Calculated properties

SrIr₄Sn₆ (No. 121)
functional: r2SCAN
mean Bader effective charge Q_B of Sr: 1.39 e
mean Bader effective charge Q_B of Ir: -1.17 e
mean Bader effective charge Q_B of Sn: 0.55 e

CdSbSe₂Cl (No. 12)
functional: r2SCAN+rVV10
mean Bader effective charge Q_B of Cd: 1.00 e
mean Bader effective charge Q_B of Sb: 1.09 e
mean Bader effective charge Q_B of Se: -0.71 e
mean Bader effective charge Q_B of Cl: -0.67 e

BiWSbO6 (C2)
functional: r2SCAN
mean Bader effective charge Q_B of Bi: 2.02 e
mean Bader effective charge Q_B of W: 3.11 e
mean Bader effective charge Q_B of Sb: 2.00 e
mean Bader effective charge Q_B of O: -1.19 e

CaMn₂(P₂O₇)₂ (No. 1)
functional: r2SCAN+U
mean Bader effective charge Q_B of Ca: 1.66 e
mean Bader effective charge Q_B of Mn: 1.96 e
mean Bader effective charge Q_B of P: 3.88 e
mean Bader effective charge Q_B of O: -1.51 e

V₂WRu₅ (No. 55)
functional: r2SCAN
mean Bader effective charge Q_B of V: 1.20 e
mean Bader effective charge Q_B of W: 0.83 e
mean Bader effective charge Q_B of Ru: -0.65 e

Y2Ni15Zn2 (R-3m)
functional: r2SCAN
mean Bader effective charge Q_B of Y: 1.76 e
mean Bader effective charge Q_B of Ni: -0.27 e
mean Bader effective charge Q_B of Zn: 0.26 e

TlUSbO₆ (No. 74)
functional: r2SCAN
mean Bader effective charge Q_B of Tl: 0.85 e
mean Bader effective charge Q_B of U: 3.06 e
mean Bader effective charge Q_B of Sb: 3.12 e
mean Bader effective charge Q_B of O: -1.17 e

C₂H₁₀K₄N₂OPbSe₄ (No. 2)
functional: r2SCAN+rVV10
mean Bader effective charge Q_B of Se: -1.00 e

Ca3Ga3Al2 (Cmcm)
functional: r2SCAN
mean Bader effective charge Q_B of Ca: 1.33 e
mean Bader effective charge Q_B of Ga: -1.64 e
mean Bader effective charge Q_B of Al: 0.47 e

Sc₂Cu₂Zn (No. 71)
functional: r2SCAN
mean Bader effective charge Q_B of Sc: 1.50 e
mean Bader effective charge Q_B of Cu: -1.14 e
mean Bader effective charge Q_B of Zn: -0.71 e

CaLa₃O₄Se₃ (No. 38)
functional: r2SCAN
mean Bader effective charge Q_B of Ca: 1.57 e
mean Bader effective charge Q_B of La: 2.04 e
mean Bader effective charge Q_B of O: -1.37 e
mean Bader effective charge Q_B of Se: -0.74 e

KNaPdF₆ (No. 149)
functional: r2SCAN
mean Bader effective charge Q_B of K: 0.93 e
mean Bader effective charge Q_B of Na: 0.91 e
mean Bader effective charge Q_B of Pd: 1.90 e
mean Bader effective charge Q_B of F: -0.62 e